First-principles data

When C10H14FeN4O12 in P-1 (at 8 GPa) is calculated with r2SCAN+rVV10, the density is 2.469 g cm⁻³, the nearest-neighbor distance averaged over all atoms is 1.140 Å and the (V − V0)/V0 is -16.71 %.
We ran HSE06 hybrid DFT on HgZnSeTe in C2 (P1 order with 50% unlike pairs) and found that its density is 6.761 g cm⁻³, its nearest-neighbor distance averaged over all atoms is 2.591 Å, its lattice parameter a is 8.689 Å, its b-axis length is 12.28 Å, its c is 8.702 Å and its conventional unit-cell parameter β is 90.08 degrees.
We ran DFT (PBEsol) on Fe2NiPd in P4/nmm and found that its density is 9.574 g cm⁻³, its nearest-neighbor distance averaged over all atoms is 2.504 Å, its lattice parameter a is 2.576 Å, its c is 14.47 Å and its average nearest-neighbor distance at the 12-coordinate Fe site is 2.551 Å.
When GdCoAl2 in Cmmm is calculated with DFT (PBEsol), the density is 6.219 g cm⁻³, the nearest-neighbor distance averaged over all atoms is 2.556 Å, the lattice parameter a is 4.165 Å, the b-axis length is 18.10 Å, the c is 3.827 Å and the average first-shell bond length around the Al site is 2.462 Å.
We ran DFT (PBEsol) on CoFe3PtNi in Pm and found that its density is 11.27 g cm⁻³, its nearest-neighbor distance averaged over all atoms is 2.425 Å, its lattice parameter a is 4.215 Å, its b-axis length is 2.721 Å, its c is 6.252 Å and its conventional unit-cell parameter β is 99.20 degrees.
When PdP2 (monoclinic, C2/c) is measured, the density is 5.631 g/cm³ (single crystal, X-ray density, single-crystal X-ray diffraction). When palladium diphosphide in Pa-3 is calculated with r2SCAN meta-GGA, the density is 5.918 g cm⁻³, the nearest-neighbor distance averaged over all atoms is 2.248 Å, the lattice parameter a is 5.738 Å and the average nearest-neighbor distance at the 6-coordinate Pd site is 2.412 Å.
When IrCoNi2Al4 in Cm is calculated with r2SCAN meta-GGA, the density is 8.083 g cm⁻³, the nearest-neighbor distance averaged over all atoms is 2.482 Å, the lattice parameter a is 8.229 Å, the b-axis length is 5.789 Å, the c is 9.143 Å and the conventional unit-cell parameter β is 116.0 degrees.
When NbMo2Mn6Si3 in C2/m is calculated with r2SCAN meta-GGA, the density is 8.030 g cm⁻³, the nearest-neighbor distance averaged over all atoms is 2.486 Å, the lattice parameter a is 8.232 Å, the b-axis length is 5.691 Å, the c is 6.421 Å and the conventional unit-cell parameter β is 106.1 degrees.